DFT results

* otherwise adsorbate-free GaAs(110) surface, reaction CH3* → CH3(g) (desorption of a radical) at a surface Ga atom, a neighbouring As bears nothing, 1.35 nm² cell: RPBE//r2SCAN+rVV10 (remark: not checked against measurements) energy of desorption 1.00 eV
* clean (110) facet of W, inhibitor layer of p-toluidine (bound by toluidine → C7H8N* + ½ H2), 1.48 nm² cell: RPBE//r2SCAN+rVV10 (remark: r2SCAN+rVV10 missed its lab check on layers' densities and losses) incremental reaction energy per molecule from 0 to 0.7 molecules per nm² -0.93 eV, incremental reaction energy per molecule from 0.7 to 1.3 molecules per nm² -0.68 eV, incremental reaction energy per molecule from 1.3 to 2 molecules per nm² 0.84 eV, incremental reaction energy per molecule from 2 to 2.7 molecules per nm² 2.69 eV
* unsupported (111) nanosheet comprising 5 cationic layers of orthorhombic Pca21-ZrO2, polar axis c, with 1 HCl taken up on each face per 46 Å² cell: one-shot HSE06 on r2SCAN+rVV10 orbitals and geometries (remark: not checked against measurements; it may have no barrier to the lower form; sensitive to the arrangement of H; only metastable) ionisation energy change ΔIE from the bare film (bulk band-edge reference, two-face average) 0.25 eV
* InAl7N8 in Cm, interstitial Na, an ordered alloy: HSE (remark: a lower state may be missing; this method missed its lab check) maximum stable charge state, q_max 1 e, lowest thermodynamically stable charge state 0.00 e